DFT results

According to r2SCAN, vanadium substituting for ruthenium in FeSi-type RuSi [#198] (1/16 substitution) has a net spin moment of the cell of 3 μB and a largest spin moment on one atom of 1.756 μB. At the HISS level, a (110)-oriented film of CdSiSb2 (about 9 Å thick, orientation given in the ordered crystal's axes, with bismuth in place of the outermost antimony) shows an electron affinity of 4.16 eV. At the PET-OMAD-S (machine-learned potential) level, the (11-20) Ti4GaAlN2 surface [#187] (5.9-Å-thick slab) shows a surface energy of 2.32 J/m2. According to r2SCAN, a neutral vacancy on the palladium sublattice (VPd) (13-fold site) in Pd4Sn [#43] (30-atom supercell, Pd-rich conditions) has a formation energy of 0.97 eV. At the MACE-MPA-0 (machine-learned potential) level, a neutral aluminum-on-gallium antisite defect (AlGa) (site 1 of 3) in ordered Ga0.75Al0.25N [#42] (32-atom cell, μi = μi(pure element)) shows a formation energy of -1.87 eV. According to LDA, Pt8Ag [#162] has a density of states within about 0.2 eV of the Fermi level of 1.501 states/eV per atom. According to PBEsol, Co6Ni3Cu [Amm2] has a magnetic moment of 1.19 μB/atom. According to PBEsol, the (110) MgTiAuAg surface [#216] (9.1-Å-thick slab) has a density of states within about 0.2 eV of the Fermi level of 0.829 states/eV per atom. According to r2SCAN, MgHfNi [#189] has a formation energy of -0.16 eV/atom. At the optB88-vdW level, In substituting for Sn in TiSnSe4 [P-1] (1 in 4) shows a density of states within about 0.4 eV of the Fermi level of 0.416 states/eV per atom. At the r2SCAN level, Pd2Pt6In [#44] shows a density of 17.77 g/cm³, a mean distance to the nearest neighbour of 2.785 Å, a lattice constant a of 3.933 Å, a lattice constant b of 8.432 Å, a lattice constant c of 8.443 Å and a mean distance from Pt to its 12 nearest neighbours of 2.801 Å. At the r2SCAN level, Ag3Te [#194] shows a lattice constant a of 6.432 Å, a lattice constant c of 4.649 Å, a density of 8.995 g/cm³, a mean distance to the nearest neighbour of 2.923 Å and a shortest distance between two atoms of 2.867 Å.